- H6NC2OCl (P21/m), Si substituting for N, 1 in 4: LMBJ net spin magnetization integrated over the cell 1 μ_B, largest atomic spin magnetic moment 0.414 μ_B